compound & space group & functional & remark & formation energy [eV per atom] \\
\hline
Mg$_3$ZnSi$_2$S$_8$ & R$\bar{3}$m & AM05 & doubtful: it includes the strain energy of another functional's geometry & -0.83 \\
Cd$_4$Al & Immm & DFT (LDA) & - & 0.06 \\
In$_3$GaAlP$_5$ & R3m & OFR2 & doubtful: it includes the strain energy of another functional's geometry & -0.38 \\
Rb3ZnF6 & P-1 & vdW-DF-C09 & - & -2.63 \\